Calculated properties

crystal  symmetry  method  Im ε_inter at ħω = 0.5 eV  Im ε_inter at ħω = 0.75 eV  Im ε_inter at ħω = 1 eV  Im ε_inter at ħω = 1.25 eV  Im ε_inter at ħω = 1.5 eV  Im ε_inter at ħω = 2 eV
monoclinic Ge3Se2S  C2/m, no. 12  r²SCAN  7.0  14  21  34  48  54
CuAgZn6  P4/mmm  r²SCAN  41  31  15  17  29  30